Simulation summary

r2SCAN+U predicts that MnP4O11 (space group P2_1/c, monoclinic) has a valence band effective density of states Nv at room temperature of 1.2e+21 cm⁻³, a separation of the two highest valence bands in the VBM spin channel of 0.00 eV and an energy spacing ΔE between the α- and β-spin valence-band tops of 1.77 eV.
DFT (r2SCAN) predicts that SrIr2GaSn (space group P4/nmm, tetragonal) has a volume-normalised absorption cross-section of a small spherical particle in water over 400–700 nm of 19 μm²/μm³ and a volume-normalised absorption cross-section of a small spherical particle in water over 700–1350 nm of 5.6 μm²/μm³.